{"formula": "Sr4SeS3", "sg": "Pm-3m", "xc": "HSE06", "remark": "doubtful: it includes the strain energy of another functional's geometry", "ΔH_mix relative to SrS (Fm-3m) and SrSe (Fm-3m) [meV/atom]": 11.14}